{"formula": "clean Si(001)-2×1 with −3.0% in-plane biaxial strain", "case": "reaction Ge2H6(g) → GeH3* + GeH3* (dissociative adsorption; the two halves go to facing atoms of two dimer rows) at whichever two nearby dimer atoms give the lowest path (bare Si and bare Si), 2.22 nm² cell", "xc": "transition-state theory on RPBE//r2SCAN+rVV10", "remark": "r2SCAN+rVV10 missed its lab check on barriers; a state with two lone dangling bonds may have a lower, spin-polarized form", "log10 of the number of barrier crossings per second per free site from the gas at 1 Torr, 400 °C": -5.6, "log10 of the number of barrier crossings per second per free site from the gas at 1 Torr, 600 °C": -3.8, "log10 of the number of barrier crossings per second per free site from the gas at 1 Torr, 800 °C": -2.7, "log10 of the number of barrier crossings per second per free site from the gas at 1 Torr, 1000 °C": -1.9}
{"formula": "alpha-cristobalite SiO₂ (101) surface, single silanol coverage 4.9 /nm²", "case": "reaction O-WF5* + Si2H6 → O-WHF4* + SiH2(SiH3)F (ligand swap with a co-reactant; following O-H* + WF6 → O-WF5* + HF; the grafted W is bonded to one O of the surface), 1.63 nm² cell", "xc": "transition-state theory on r2SCAN+rVV10", "remark": "not checked against measurements", "log10 of the number of barrier crossings per second per free site from the gas at 1 Torr, 100 °C": -9.2, "log10 of the number of barrier crossings per second per free site from the gas at 1 Torr, 200 °C": -7.1, "log10 of the number of barrier crossings per second per free site from the gas at 1 Torr, 300 °C": -5.7, "log10 of the number of barrier crossings per second per free site from the gas at 1 Torr, 400 °C": -4.7, "log10(k/s⁻¹) from the adsorbed state at 100 °C": -3.0, "log10(k/s⁻¹) from the adsorbed state at 200 °C": 0.0}